Task: estimate the r²SCAN result for PdPt4Au (P4/mmm, No. 123).
Answer: E_form 0.02 eV per atom